Calculated properties

| formula | symmetry | system | theory | formation enthalpy [eV per atom] |
|---|---|---|---|---|
| Be9B40 | P1 | - | r²SCAN | -0.06 |
| Re5Os3Pd4 | R3m | no spin | r²SCAN | -0.04 |
| Y3Sc2Si3 | P63/mcm | - | GGA-PBE | -0.75 |
| RbLaTc2O6 | Fm-3m | - | r²SCAN | -2.22 |